Computed values

Rb6ClBr5 [C2/m], under biaxial strain of -1% in the (100) plane / MACE-MPA-0 (machine-learned potential) / elastic strain energy 0.778 meV per atom / average in-plane stress (σ_xx + σ_yy)/2 (tensile > 0) -0.353 GPa
lanthanum rhenium oxide (La3ReO8) [Cmcm], under uniaxial strain of +1% in the [100] direction, other dimensions fixed / DFT (PBEsol) / elastic strain energy 0.787 meV per atom / tension-positive uniaxial stress 2.251 GPa
nickel platinum fluoride (NiPtF6) [R-3], +1.5% biaxial strain in (0001), no Poisson relaxation / PET-OMat-S (machine-learned potential) / elastic strain energy 1.186 meV per atom / average in-plane stress (σ_xx + σ_yy)/2 (tensile > 0) 0.965 GPa
ordered Hf0.25Zr0.5Ti0.25O2 [Cmm2], under biaxial strain of +2.4% in the (001) plane / PET-MAD-S 1.6+D3(BJ) (machine-learned potential) / elastic strain energy 14.97 meV per atom / average in-plane stress (σ_xx + σ_yy)/2 (tensile > 0) 7.989 GPa
spinel MnTi2O4, +0.5% [110] uniaxial strain / CHGNet 0.3.0 (machine-learned potential) / elastic strain energy 0.007 meV per atom / tension-positive uniaxial stress 0.094 GPa
zinc-blende boron arsenide, applied [001]–[110] shear of +3.38% / DFT (PBE) / elastic strain energy 7.198 meV per atom / stress in shear 4.870 GPa
YNi4Al intermetallic [P-6m2], under biaxial strain of +1% in the (10-10) plane / SevenNet-0 (machine-learned potential) / elastic strain energy 1.951 meV per atom / average in-plane stress (σ_xx + σ_yy)/2 (tensile > 0) 2.165 GPa
Y2ScInN4 [P2/m], -1.5% biaxial strain in the (010) plane, other dimensions held / DFT (PBEsol) / elastic strain energy 8.509 meV per atom / average in-plane stress (σ_xx + σ_yy)/2 (tensile > 0) -6.942 GPa
TaW3Mo2 intermetallic [Amm2], applied [100]–[001] shear of +6.75% / PET-OMat-S (machine-learned potential) / elastic strain energy 24.45 meV per atom / stress in shear 7.468 GPa
strontium vanadium antimonide (SrVSb2) [I4/mmm], under biaxial strain of +1% in the (110) plane / MACE-MPA-0 (machine-learned potential) / elastic strain energy 1.521 meV per atom / average in-plane stress (σ_xx + σ_yy)/2 (tensile > 0) 0.859 GPa
ZnAl2 [P-3m1], -2% biaxial strain in the (0001) plane / PET-OMAD-S (machine-learned potential) / elastic strain energy 4.644 meV per atom / average in-plane stress (σ_xx + σ_yy)/2 (tensile > 0) -2.599 GPa
Fe6PtNi5 [P4/mmm], +1.6% uniaxial strain along [110] / PET-OMat-S (machine-learned potential) / elastic strain energy 1.216 meV per atom / tension-positive uniaxial stress 2.098 GPa
copper bismuth sulfide (Cu2BiS3) [P21/c], +1.5% [100] uniaxial strain / DFT (PBEsol) / elastic strain energy 0.512 meV per atom / tension-positive uniaxial stress 0.583 GPa
Sn3PbSe2Te2 [I4/mmm], -1.5% biaxial strain in the (001) plane / MACE-MPA-0 (machine-learned potential) / elastic strain energy 4.905 meV per atom / average in-plane stress (σ_xx + σ_yy)/2 (tensile > 0) -1.764 GPa
L10 FeNi, under biaxial strain of +2% in the (001) plane / EAM (force field) / elastic strain energy 3.485 meV per atom / average in-plane stress (σ_xx + σ_yy)/2 (tensile > 0) 2.430 GPa
sodium manganese zinc antimonide (Na2MnZnSb2) [P-4m2], under biaxial strain of +2% in the (001) plane / SevenNet-0 (machine-learned potential) / elastic strain energy 2.162 meV per atom / average in-plane stress (σ_xx + σ_yy)/2 (tensile > 0) 0.639 GPa
magnesium cadmium zinc oxide (Mg3CdZn2O6) [Cm], -3% [010] uniaxial strain / MACE-MPA-0 (machine-learned potential) / elastic strain energy 4.276 meV per atom / tension-positive uniaxial stress -3.597 GPa
NiAs-type molybdenum mononitride, applied [11-20]–[0001] shear of +6.75% / PET-OMat-S (machine-learned potential) / elastic strain energy 39.34 meV per atom / stress in shear 18.18 GPa
CaCdZnO3 [P3m1], -4.5% biaxial strain in the (0001) plane / SevenNet-l3i5 (machine-learned potential) / elastic strain energy 25.01 meV per atom / average in-plane stress (σ_xx + σ_yy)/2 (tensile > 0) -5.966 GPa
Pd6Ge2Si [P-62m], under biaxial strain of +3.6% in the (0001) plane / PET-MAD-S 1.6 (machine-learned potential) / elastic strain energy 7.791 meV per atom / average in-plane stress (σ_xx + σ_yy)/2 (tensile > 0) 2.165 GPa
AlBN2 [P-4m2], under biaxial strain of -2% in the (100) plane / r2SCAN meta-GGA / elastic strain energy 14.66 meV per atom / average in-plane stress (σ_xx + σ_yy)/2 (tensile > 0) -14.66 GPa
lithium metatitanate [Immm], applied [001]–[100] shear of +3.38% / DFT (PBE) / elastic strain energy 0.951 meV per atom / stress in shear 0.966 GPa
lead zirconium tin oxide (Pb2ZrSnO6) [Amm2], under biaxial strain of -1% in the (001) plane / MACE-MPA-0 (machine-learned potential) / elastic strain energy 1.692 meV per atom / average in-plane stress (σ_xx + σ_yy)/2 (tensile > 0) -1.800 GPa
hafnium niobium oxide (Hf3NbO8) [P-4m2], under biaxial strain of -1% in the (001) plane / DFT (PBE) (remark: doubtful) / elastic strain energy 3.911 meV per atom